At the PBEsol level, a sheet of AlNbAs2Cl2 (on the lattice of AlNbAs2Br2) (remark: doubtful) shows an ionisation energy of 5.45 eV.